Ta (space group Im-3m), (001) surface, 10.0 Å film by DFT-PBEsol => surface energy 2.76 J m-2; vs measured: Ta (bcc, Im-3m): mean surface energy 2.9 J/m² (value for 0 K)
MgGaN (space group P4/nmm), (100) surface, 4.8 Å film by PET-OMat-S (machine-learned potential) => surface energy 1.24 J m-2